Calculated properties

| formula | space group | system | method | net magnetic moment [μB/atom] |
|---|---|---|---|---|
| cubic V₂Ti₂O₇ | Fd-3m, No. 227 | on the lattice of Al2Ti2O7 | N12 | 0.4 |
| tetragonal MoGeO₄ | P-42₁m, No. 113 | - | TASK | 0.3 |
| rhombohedral MnZn₃Te₄ | R3m, No. 160 | spins up-up-down | DFT-HSE06 | 0.2 |
| hexagonal Co₅Cu | P-6m2, No. 187 | - | GAM | 1.4 |